Computed values

At the DFT-HSE06 level, a manganese-on-silver substitution in tetragonal Ba2RhAgN (P4/mmm, #123) (1 in 6) shows a substitutional energy of 1.51 eV.
At the AM05 level, the (010) monoclinic Sr6N2OF3 surface (C2/m, #12) (5.6 Å film) shows a vacuum work function of 1.00 eV.
According to B1WC, Cd4SSe3 (Amm2) has a calculated energy gap of 1.49 eV.
At the OFR2 level, Co5Al5Ga (Imm2) shows a density of states within about 0.4 eV of the Fermi energy of 0.444 states/eV per atom.
At the MACE-MPA-0 (machine-learned potential) level, tetragonal Ta2Ir5RuSi4 (I4/mmm, #139) shows a mean atomic volume of 13.9 A^3/atom.
According to DFT (LDA), Mn substituting for Si in Cu2CdSiS4 (Pmn21) (1 in 4) has a total spin moment ms of the cell of 3 Bohr magnetons and a maximum local spin moment of 3.086 Bohr magnetons.
According to DFT-HSE06, the (0001) hexagonal Mg2PdAl surface (P6_3/mmc, #194) (17.2 Å film) (remark: doubtful: it includes the strain energy of another functional's geometry) has a γ_surf of 0.84 J m-2.
At the MS2 level, a neutral lithium interstitial in tetragonal YGe2TaO8 (I-4, #82) (24-atom cell, from the pure elements) (remark: doubtful: it includes the strain energy of another functional's geometry) shows a defect formation energy of 0.23 eV.
At the HISS level, the (001) surface of LaSbO4 (C2/c) (10.2 Å film) shows a calculated energy gap of 4.63 eV.
According to DFT-PBEsol, the (100) tetragonal YCuAs2 surface (I4/mmm, #139) (5.8 Å film) has a calculated energy gap of 0.00 eV.
At the r²SCAN+rVV10 level, Ge substituting for Al (site 4 of 4) in In2GaAl4P7 (Cm) (1 in 8) shows a calculated width of the largest electronic gap close to EF of 1.406 eV and a calculated energy of the lowest unoccupied state relative to the highest occupied state of 0.000 eV.
At the DFT-PBEsol level, trigonal TiTa2Mo6 (P-31m, #162) shows a B0 of 243 GPa.